DFT results

Within PBEsol, RuRhCo (P3m1) is found to have a volume of 12.6 Å³ per atom.
Mg2BeZn2Te5 (I-4m2) (-0.8% uniaxial deformation along [110]) was studied in r2SCAN, where its volume equals 29.2 Å³ per atom.